Simulation summary

hydroxylated α-Al2O3(0001), with 15.3 bridging OH per nm², Hf atom (in H2HfO2; bonded to 2 O, and to 3 O of the surface) of the adsorbed product of the step O-H* + O-Hf(OH)3* → (O)2Hf(OH)2* + H2O (earlier: HfCl4 binds at O-H and loses Cl as HCl, then H2O replaces the grafted group's Cl with OH, releasing HCl (three times)), coverage 0.73 per nm² | r2SCAN+rVV10 (remark: the product may have lower forms) | d_min(Hf–O): 1.96 angstrom | largest bonded Hf–O distance: 2.00 angstrom | shortest Hf–O bond length to the surface: 1.95 angstrom | length of the longest bond from hafnium to surface oxygen: 2.33 angstrom | Δz above the uppermost heavy atom of the adsorbate-free surface: 1.4 angstrom
β-Ga2O3 in C2/m, Ti on Ga's site next to a vacancy of Ga, in the lowest form on its migration path | r²SCAN (remark: not checked against measurements) | relaxation volume of the defect with charge -2, electron chemical potential at the VBM: 2.9 Å3 | trace of the relaxation volume tensor for q = -2, EF at the CBM: -11.5 Å3
fluorine incorporated in place of oxygen in an amorphous oxide of In, Ga and Zn in the atomic ratio 1:1:2 | HSE06 (relaxed in HSE06) (remark: a learned potential made the glass; not checked against measurements) | standard deviation over sites of the reaction energy for filling the O vacancy from ½F₂ (charge 0 when empty, +1 when filled, Fermi level at the CBM): 0.38 eV | standard deviation over sites of the reaction energy for filling the O vacancy from ½F₂ (charge +2 when empty, +1 when filled, Fermi level at the CBM): 0.52 eV
Mo adatom on the bcc Mo(110) surface, ideal bulk-truncated surface | GGA-PBEsol (remark: the same calculation in r2SCAN missed its lab check) | migration barrier along [001]: 0.60 eV | diffusion activation energy EA ∥ [001] (formation plus migration): 1.88 eV | migration energy perpendicular to [001]: 0.60 eV | activation energy for diffusion perpendicular to [001] (sum of formation and migration energies): 1.88 eV
five-coordinate site of GaF₃(011̄2), reaction GaI* + F* + HI(g) → GaI2* + HF(g) at a top Ga atom (originally bonded to 5 F), 2.01 nm² slab cell | ωB97M-V//r2SCAN+rVV10 (remark: not checked against measurements; a state may be metastable) | ΔE of ligand uptake: 0.12 eV
Ga DB backed by three N atoms near the GaN(0001)/Al₂SiO₅ interface, 0.9 Å into the GaN from interface 1, the Ga face, (0001), of GaN against Al2SiO5, total charge 0, reaction: Ga• + H2 → Ga-H + H | r²SCAN (remark: one path at one site in one model; the end was held apart, and is no minimum; the released atom ends up bonded, not free; not checked against measurements) | energy of the final state with respect to the neutral dangling bond plus free H₂: 1.46 eV
shorted thin-film capacitor of wurtzite-structured GaN(0001) with Ta-terminated TaC(111) as top and bottom electrodes, 8 cation planes across the film, misfit taken up by straining the rock-salt TaC, single-domain configuration | HSE06 band edges on the r2SCAN+rVV10 line-up (remark: this method missed its lab check; an interface reacted; a band edge is near the Fermi level in r2SCAN+rVV10, so carriers may spill into the film; in GaN, electron barriers came out too high and hole barriers too low) | electron Schottky barrier height with polarization pointing away from the interface: 0.87 eV | Schottky barrier for electrons ΦBn (P toward the contact): 0.56 eV | p-type Schottky barrier with polarisation pointing away from the interface: 2.39 eV | Φp (P pointing toward the interface): 2.70 eV
gas-phase protolysis Al(N(CH3)2)3 + HI → Al(N(CH3)2)2I + HN(CH3)2 | collision theory for hard spheres 5 Å across (remark: not checked against measurements; no saddle was found, and the real rate may be far lower; the pair may be trapped as a complex) | log10 of the upper-bound bimolecular rate constant in cm³/(molecule·s) at 100 °C (high-pressure limit): -9.6 | log10 of the upper-bound bimolecular rate constant in cm³/(molecule·s) at 200 °C (high-pressure limit): -9.5 | log10 of the upper-bound bimolecular rate constant in cm³/(molecule·s) at 300 °C (high-pressure limit): -9.5 | log10 of the upper-bound bimolecular rate constant in cm³/(molecule·s) at 400 °C (high-pressure limit): -9.5